AM05 run on YRh2Sn [I4/mmm] finished: electronic density of states near the Fermi level (within about 0.4 eV) = 0.487 states/eV per atom
WC run on Pd6AuIn8 [R-3], neutral vacant palladium site, cell size N_atoms = 30 finished: electronic density of states near the Fermi level (within about 0.4 eV) = 0.382 states/eV per atom
r2SCAN+D3(BJ) run on In2Sb2S3Te3 [R3m], bromine replacing sulfur (site 3 of 3), substituted fraction x = 1/12 finished: lattice parameter a = 4.073 angstrom, c = 57.82 angstrom, average of the 3 shortest interatomic distances from the doping site = 2.918 angstrom, relative change in mean atomic volume = 1.814 %
PBEsol run on Ra2ScPtO6 [Fm-3m], S substituting for O, 1 in 24 finished: electronic density of states near the Fermi level (within about 0.4 eV) = 0.537 states/eV per atom
HSE06 run on RbK3Na2As2 [P3m1], neutral Na-on-K antisite (next to 4 As, 3 K, 3 Na and 1 Rb), 32-atom cell, from the pure elements (remark: doubtful: it includes the strain energy of another functional's geometry) finished: formation enthalpy = 0.03 eV
r2SCAN run on Ga7AlAs2Sb6 [Cm], neutral Ga vacancy (site 4 of 5), 32-atom cell, from the pure elements (remark: doubtful) finished: formation enthalpy = 2.30 eV
HSE06 run on ScPdSi, (11-20)-oriented film, with a thickness of about 11 Å, orientation given in the ordered crystal's own axes finished: workfunction = 4.19 eV
r2SCAN+SOC run on Ca2Au3Zn4Al [P-4m2], neutral vacant zinc site (site 3 of 3), pure-element reservoirs, 30-atom supercell (remark: doubtful: it includes the strain energy of another functional's geometry) finished: formation enthalpy = 0.80 eV
r2SCAN run on L12 TiAl3(111) surface, thickness t = 9.1 Å finished: computed energy gap = 0.00 eV; vs experimental value: bulk TiAl3 (phase not stated): band gap 0 eV (metallic, no gap)
HSE06 run on Mg3ZnSn2O8 [Imm2], neutral vacant oxygen site (next to 1 Mg, 2 Sn and 1 Zn), cell size N_atoms = 28 finished: computed widest DOS gap near the Fermi level EF = 2.223 eV, computed gap between the highest occupied and lowest unoccupied levels = 2.223 eV
PBEsol run on AlGa2N3(100) surface [Cmc2_1], thickness t = 9.5 Å finished: IP = 6.00 eV
PBEsol run on Sr2Pd4PSb3 [P-4m2], arsenic replacing phosphorus, substituted fraction x = 1/4 finished: energy of substitution = -0.23 eV